- NiAl2B6 (space group R-3m): MACE-MPA-0 (machine-learned potential) volume 8.2 Å³ per atom
- Mn3S4 (space group #227): PET-OMat-S (machine-learned potential) (remark: not the ground state) shear modulus (Hill average) 23.10 GPa, Young's modulus (Hill average) 51.34 GPa, elastic constant C11 33.54 GPa, elastic constant C12 16.23 GPa, elastic constant C44 43.47 GPa, Poisson's ratio (Hill average) 0.111
- NiPtFe2B2 (space group #42): DFT-PBE net moment 0.74 μB per atom
- Nb2AsP (space group #44), +1% biaxial strain in the (001) plane: DFT-PBE lattice constant a 3.419 Å, lattice constant b 3.467 Å, lattice constant c 11.49 Å, density 7.110 g/cm³, mean distance to the nearest neighbour 2.577 Å, shortest distance from Nb to its first shell of neighbours 2.545 Å
- SnTiCd2O6 (space group #146), +2% biaxial strain in the (0001) plane: DFT-r2SCAN lattice constant a 5.496 Å, lattice constant c 14.66 Å, density 6.333 g/cm³, mean distance to the nearest neighbour 2.046 Å, shortest distance from Sn to its first shell of neighbours 2.053 Å, longest distance from Sn to its first shell of neighbours 2.142 Å
- NaBiV2O7 (space group C2): DFT-PBEsol mean distance from the Na site to its 4 nearest neighbours 2.411 Å
- SnGe2 (space group #139): rSCAN (remark: doubtful: it includes the strain energy of another functional's geometry) energy of formation 0.44 eV per atom
- Mg2Hg2SeTe3 (space group Cm): PET-OMAD-S (machine-learned potential) energy of formation -0.53 eV per atom